Q: What does ωB97M-V//ωB97X-D3(BJ) give for the gas-phase protolysis RuCp2 + PH3 → Ru(PH2)Cp + CpH?
A: The κ_Eckart (highest TS, 100 °C) is 1, the κ_Eckart (highest TS, 200 °C) is 1, the κ_Eckart (highest TS, 300 °C) is 1 and the κ_Eckart (highest TS, 400 °C) is 1.

Q: What does r2SCAN-D4/SMD//B3LYP-D4 give for the aqueous cleavage of the Ti-N bond of TiF3-NH2 (a cluster model of the oxidised surface of a nitride of Ti) by water (3 further explicit waters, in pure water, hydrolysis) (remark: this method missed its lab check; includes the metal's uptake of water; the metal may hold too few waters)?
A: The complexation free energy at 25 °C (reactant complex minus separated reactants) is -110.9 kJ mol⁻¹, the activation free energy ΔG‡ for breaking the Ti-N bond at 25 °C (referenced to infinitely separated reactants) is -64.9 kJ mol⁻¹ and the G_rel of the product complex (25 °C, reference: infinitely separated reactants) is -113.1 kJ mol⁻¹.

Task: estimate the optB88-vdW//rev-vdW-DF2 result for the reaction Si2Cl6* → 2 SiCl3* on Si-terminated IrSi(011) (axes b < a < c) precovered with 5.1 F per nm² (1.57 nm² cell) (remark: the same calculation in rev-vdW-DF2 missed its lab check on clean surfaces' barriers; only an estimate, as no saddle converged).
Answer: forward activation barrier from the adsorbed reactant 2.44 eV and saddle-point energy with respect to the gaseous reactant 1.67 eV

Task: estimate the DFT (r2SCAN) result for an O atom (bonded to 1 In and 3 Zn; to 1 In and 2 Zn without the defect; 3.44 Å from the defect) at interstitial H (charge -1; as a hydroxyl; nearest metals Zn at 2.5 Å, In at 2.6 Å, In at 2.8 Å, Zn at 2.8 Å and In at 3.5 Å) in non-crystalline In-Zn oxide of metal composition In:Zn = 1:1 (remark: not checked against measurements; a learned potential made the glass; it may ionize in a larger cell; metals trap two of the electrons, and in HSE06 such forms are almost never as stable as charge +1; includes a lasting rearrangement of the glass; without the cell's charged background, about 0.2 eV higher per unit of positive charge; with the core hole its sign may differ).
Answer: initial-state contribution to the O 1s binding energy shift from the average over O atoms in the defect-free film 0.31 eV and O 1s binding energy shift in the initial-state approximation, relative to the same atom without the defect 0.52 eV

Q: What does r2SCAN on HSE06 geometries give for a fluorine–calcium defect pair (F_O–Ca_Al) in alpha-Al2O3 (charge -1, spin 1/2, about C1 symmetry, nucleus: Ca with 5 O at 2.08 to 2.36 Å and 1 F at 2.09 Å, part of the defect, 3.23 Å from the atom with the most spin) (remark: this charge is never the stable one)?
A: The ⁴³Ca nuclear quadrupole coupling constant is -5.62 MHz and the atomic spin population (Voronoi partitioning) is 0.119 electrons.

Task: estimate the DFT (r2SCAN) result for Al-site-doped AlP (F-43m) with 7.6×10²⁰ Be atoms per cm³ (3.12% of that sublattice) (periodic array of neutral dopants, at the undoped r2SCAN lattice, no spin-orbit coupling) (remark: not checked against measurements).
Answer: VBM energy of the doped crystal relative to the pristine VBM, after alignment at the host cores 0.094 eV, Bloch spectral weight of the VB edge 98 %, Be character of the VBM 1.0 %, ΔE_CBM (doped minus undoped, host cores aligned) 0.078 eV, remaining spectral weight at the bottom of the conduction band 100 % and projection of the CBM state onto Be 0.7 %

Task: estimate the PBEsol on HSE06 geometries result for a zinc–gallium defect pair (Zn_Ga–Ga_As) in GaAs (charge 0, spin 1/2, about Cs symmetry, nucleus: Ga with 1 Ga at 2.40 Å and 3 As at 2.44 to 2.49 Å, 2.4 Å from the atom with the most spin) (remark: probably depends on the cell's size).
Answer: atomic spin population (Voronoi partitioning) 0.003 electrons

Q: What does HSE06 ΔSCF on r2SCAN+rVV10 geometries give for an O atom (in C4H13N2OTi; bonded to H and Ti; accepting an H bond from O) of the adsorbed product of the step O-Ti(NMe2)3* + H2O → O-Ti(NMe2)2(OH)* + HNMe2 (earlier: Ti(NMe2)4 binds at O-H and loses NMe2 as HNMe2) on hydroxylated hexagonal La2O3(0001), with 10.0 OH per nm² (coverage 0.83 per nm²) (remark: not checked against measurements; one of several forms of this termination; the surface is metastable, as it has a lower form; the product may have lower forms; a little less sure, as it converged slowly)?
A: The oxygen 1s core-electron binding energy shift (ΔCEBE) from O bonded to 2 H in gaseous H2O is -5.01 eV.

Task: estimate the collision-limit rate theory on r2SCAN-D4//ωB97X-D3(BJ) result for the reaction of CuCl with CH3CH2OH to form Cu(CH3CH2O) and HCl in the gas phase (remark: the same calculation in ωB97M-V missed its lab check on rates; no saddle was found, and the real rate may be far lower; the pair may be trapped as a complex).
Answer: decadic logarithm of an upper limit on the reaction rate constant in cm³ per molecule per second at 100 °C in the high-pressure limit -24.6, decadic logarithm of an upper limit on the reaction rate constant in cm³ per molecule per second at 200 °C in the high-pressure limit -21.4, decadic logarithm of an upper limit on the reaction rate constant in cm³ per molecule per second at 300 °C in the high-pressure limit -19.3 and decadic logarithm of an upper limit on the reaction rate constant in cm³ per molecule per second at 400 °C in the high-pressure limit -17.8

Task: estimate the r2SCAN+rVV10 result for the reaction In(CH3)2* → InCH3* + CH3* (decomposition of an adsorbed fragment; the group's CH3 moves to a surface Al atom that is three or more bonds from its site, and its In atom bonds to a surface N atom that is two bonds from its site) at two bonded surface atoms (Al-H and N-In(CH3)2) on otherwise clean AlN(10-10) surface (1.23 nm² cell) (remark: the saddle may be that of another motion; charges from the smooth valence density).
Answer: atoms-in-molecules (Bader) charge on the reacting nitrogen in the activated complex -2.31 e, atoms-in-molecules (Bader) charge on the reacting aluminum in the activated complex 2.34 e, atoms-in-molecules (Bader) charge on the reacting indium in the activated complex 1.31 e and atoms-in-molecules (Bader) charge on the reacting carbon in the activated complex -0.40 e

Q: What does r2SCAN+rVV10 give for the band of the Hf-O stretch of OH bonded to Hf (one mode per cell) at the reacting site before the step O-H* + SiCl4 → O-SiCl3* + HCl on hydroxylated m-HfO2(-111) surface (OH coverage: 2.3 nm⁻² terminal, 2.3 nm⁻² bridging) (1.3 nm² cell) (remark: not checked against measurements; less sure, as it couples to atoms that were held)?
A: The per-cell infrared absorption intensity for light polarized normal to the surface is 26 km/mol.

Q: What does r2SCAN on HSE06 geometries give for cadmium substituting for magnesium (Cd_Mg) in MgO (charge +1, spin 1/2, about D2h symmetry, nucleus: Cd with 6 O at 2.14 to 2.22 Å, part of the defect, 2.14 Å from the atom with the most spin)?
A: The atomic spin population (Voronoi partitioning) is 0.121 electrons.

Q: What does HISS give for O vacancy with added N near the amorphous HfO2/amorphous SiO2 interface (model 2) (0.3 Å into the amorphous HfO2 from interface 1) (remark: one site in one model; a lower structure may be missing; not checked against measurements)?
A: The E_bind of N (isolated-atom reference, positive = stable against loss of the atom), same charge +2 with and without the atom is 1.81 eV and the E_bind of N (isolated-atom reference, positive = stable against loss of the atom), EF at mid-gap of amorphous HfO2 is 3.72 eV.

Q: What does r2SCAN with half a core hole give for an O atom (neighbours In at 2.02 Å (which has 5 O), In at 2.05 Å (5 O), In at 2.19 Å (6 O); 2.14 Å from the defect) at an O vacancy (charge +2; the missing O was bonded to 4 In; nearest metals In at 2.3 Å, In at 2.3 Å, In at 2.5 Å, In at 2.7 Å and Ga at 3.8 Å) in non-crystalline In-Ga oxide of metal composition In:Ga = 2:1 (remark: such values missed their lab check; a learned potential made the glass)?
A: The O K-edge onset energy relative to that of the same atom in the defect-free cell is -0.91 eV and the shift of the intensity-weighted mean energy of the O K-edge absorption vs. the same atom with the defect absent is -0.18 eV.

Q: What does PBEsol ΔSCF on r2SCAN+rVV10 geometries give for a Ni atom (in C3NiO3; bonded to 3 C, and to O of the surface) of the adsorbed product of the step Ni(CO)4 → Ni(CO)3* + CO on α-cristobalite SiO2(101) surface with 4.9 single silanol groups per nm² (coverage 0.61 per nm²) (remark: not checked against measurements; the product may have lower forms; less sure for a transition metal in a compound)?
A: The nickel 2p3/2 core-electron binding energy shift (ΔCEBE) from Ni bonded to 4 C in gaseous Ni(CO)4 is -1.65 eV.

Q: What does r2SCAN+rVV10 give for N-doped m-HfO2 (P21/c), 3.12% of anion sites substituted, with 1.56% compensating O vacancies (clamped to the polar phase's (111) plane at 0% biaxial strain, in its own lowest orientation, Hf32O61N2 cell) (remark: not checked against measurements; the monoclinic phase is strongly distorted)?
A: The total energy difference with respect to the Pca2_1 ferroelectric film is 41.1 meV per formula unit.

Q: What does r2SCAN ΔSCF on r2SCAN+rVV10 geometries give for a Cl atom (bonded to 3 Au of the surface) of the adsorbed product of the step MoO2Cl2 → MoO2Cl* + Cl* on pristine Au(111) (coverage 0.86 per nm²) (remark: its lab check passed, but had no case like this; the real surface's full reconstruction is left out; the product may have lower forms)?
A: The EB(Cl 2p3/2) (EF = 0, calibrated to one experimental line) is 197.45 eV.

Q: What does PBE0-D3(BJ)/SMD//B3LYP-D4 give for the aqueous Ga(OH)F(H2O)-NHGa(OH)2(H2O) + F⁻ reaction (Ga–N cleavage, GaN cluster model) (3 further explicit waters, etchant at 1 mol/L, a path on which the metal first binds the new group) (remark: this method missed its lab check; the metal has fewer neighbors than in many solids, so may react far more easily than its film; the metal may hold too few waters; ωB97M-V's barriers on metals are below measured ones; forms with a further bridge, which can be much lower, were left out)?
A: The maximum Gibbs energy rise from the reactants or any minimum to a later transition state at 25 °C is 54.5 kJ mol⁻¹ and the log10 of the Eyring rate constant per bond (s⁻¹) at 25 °C and 1 M etchant is 3.2.

Q: What does transition-state theory on RPBE//r2SCAN+rVV10 give for the reaction CH3* + H* → CH4(g) (recombinative desorption) at two neighbouring rebonded atoms at a step's foot (Si-CH3 and Ge-H) on otherwise H-covered Si(001)-2×1 with rebonded SB steps (4.73 nm² cell) (remark: r2SCAN+rVV10 missed its lab check on barriers; a state with two lone dangling bonds may have a lower, spin-polarized form)?
A: The base-10 logarithm of the barrier-crossing rate constant in s⁻¹ at 400 °C is -5.2, the base-10 logarithm of the barrier-crossing rate constant in s⁻¹ at 600 °C is -0.9, the base-10 logarithm of the barrier-crossing rate constant in s⁻¹ at 800 °C is 1.8 and the base-10 logarithm of the barrier-crossing rate constant in s⁻¹ at 1000 °C is 3.6.

Task: estimate the r2SCAN-D4/SMD//B3LYP-D4 result for Ge–Ge bond breaking in Ge(OGeH3)2(GeH3)–GeH3 by OH⁻ in aqueous medium, a molecular model of germanium covered by its native oxide (3 further explicit waters, etchant at 1 mol/L, associative path) (remark: this method missed its lab check).
Answer: complexation free energy at 25 °C (reactant complex minus separated reactants) 29.7 kJ mol⁻¹, Gibbs energy of activation Δ‡G for TS1 measured from the isolated reactants (formation of the Ge-O bond, 25 °C) 37.8 kJ mol⁻¹, relative free energy ΔG of the adduct IM1 at 25 °C (separated reactants taken as zero) 24.9 kJ mol⁻¹, relative Gibbs energy of TS2 (Ge-Ge cleavage, 25 °C, separated reactants = 0) 57.4 kJ mol⁻¹, free energy of intermediate 2, with the bond cleaved and a new group on the centre, relative to the isolated reactants at 25 °C 45.4 kJ mol⁻¹ and free energy of the third activated complex (H transfer) relative to the sum of the individual reactant free energies at 25 °C 56.6 kJ mol⁻¹

Q: What does DFT (r2SCAN) give for carbon substituting for magnesium (C_Mg) in tetragonal MgF2 (remark: the spin is unsure)?
A: The number of unpaired electrons in the +2 charge state is 0.0, the number of unpaired electrons in the +1 charge state is 1, the number of unpaired electrons in the 0 charge state is 0.0, the number of unpaired electrons in the -1 charge state is 1, the number of unpaired electrons in the -2 charge state is 2 and the m_loc(C), q = +1, PAW-sphere projection is 0.52 μB.

Task: estimate the LDA on r2SCAN+rVV10 geometries result for a free-standing (010) slab of polar orthorhombic (Pca21) Hf0.5Zr0.5O2 with 6 cation layers (polar axis c, Hf and Zr in alternate planes, with 2 H2O taken up on each face per 27 Å² cell) (remark: the same calculation in r2SCAN+rVV10 missed its lab check).
Answer: γ_surf (mean of both faces, relative to the crystal and free H2O at 0 K) -0.5 J/m2

Q: What does r2SCAN+rVV10 give for a single adatom of Mo on Ta(110) with one quarter of its top-layer sites taken by Ge (remark: not checked against measurements; the adatom is metastable, as it's lower once it enters or rearranges the surface; it may sink or react before it hops; a lower route may have been missed; probably depends on the cell's size; the clean slab's structure differs between functionals; the added element's arrangement is assumed)?
A: The surface migration energy by the hopping mechanism, easiest direction is 1.571 eV.

Task: estimate the optB88-vdW//rev-vdW-DF2 result for the surface reaction NH3* + F* → NH2* + HF* on NiSi(010) (setting b < a < c) with a mixed Ni/Si surface termination (remark: the same calculation in rev-vdW-DF2 missed its lab check).
Answer: activation barrier with respect to the separately adsorbed reactants 1.63 eV